DFT results

Formula & Space group & System & Method & Remark & Conduction-band effective mass [m₀] \\
\hline
WSSe & P-3m1, trigonal & ultrathin sheet, number of layers: 4 & PBE+D3(BJ) & - & 0.54 \\
2H-molybdenum(IV) telluride & P6_3/mmc, hexagonal & ultrathin sheet, number of layers: 3 & rev-vdW-DF2 & - & 0.53 \\
TaNbV2O10 & Pm, monoclinic & - & r2SCAN meta-GGA & doubtful & 1.56 \\
Sn3S2Se4 & Cm, monoclinic & - & PBE+D3(BJ) & - & 0.29 \\
LaYNb2O8 & P2, monoclinic & - & DFT (PBE) & - & 1.92 \\
MoSeTe & P63mc & sheet, 2 layers & r2SCAN+rVV10 & - & 0.58 \\
H4MgCdO4 & C2/m, monoclinic & ultrathin sheet, number of layers: 2 & PBEsol+D3(BJ) & - & 0.38 \\
GeSiS3O & P1, triclinic & - & r2SCAN meta-GGA & doubtful & 0.97 \\
GeSb2STe3 & R3m, rhombohedral & - & DFT-LDA & doubtful: the gap is so narrow that the bands may be inverted & 0.14 \\
Mg4Zn3O7 & C2/m, monoclinic & - & r2SCAN meta-GGA & - & 0.31 \\
Al2InGaO6 & R3, rhombohedral & - & DFT (PBE) & - & 0.30 \\
WMoTe4 & C2/m, monoclinic & - & DFT (PBEsol) & doubtful & 0.47 \\
YScAl4N6 & Cm & - & DFT (PBE) & - & 0.42 \\
BiSbSeTe2 & C2/m, monoclinic & ultrathin sheet, number of layers: 2 & PBE+D3(BJ) & - & 0.09 \\
Cu6In3Sc2GaO12 & P-31m, trigonal & - & DFT (PBEsol) & - & 0.50 \\
Zn3CdP8 & C222, orthorhombic & - & PBE+D3 & - & 0.26 \\
GeSn4SiN8 & Pm, monoclinic & - & WC & - & 0.17 \\
BaSrF2Cl2 & Imma, orthorhombic & - & PBE+D3(BJ) & - & 0.59 \\
MnSb2F12 & P-1, triclinic & ultrathin sheet, 1L & r2SCAN+rVV10 & - & 0.79 \\
MoSSe & P6_3mc, hexagonal & ultrathin sheet, number of layers: 3 & r2SCAN+rVV10 & doubtful & 0.67 \\
ScInN2 & P2/m, monoclinic & - & r2SCAN meta-GGA & - & 0.48 \\
Pb3HfZrTiO9 & Cm, monoclinic & - & DFT (PBE) & doubtful & 1.29 \\
SnGeSi6O16 & C2/m, monoclinic & - & DFT (PBEsol) & - & 0.40 \\
cadmium metastannate (CdSnO3) & C2/m, monoclinic & - & PW91 & - & 0.21 \\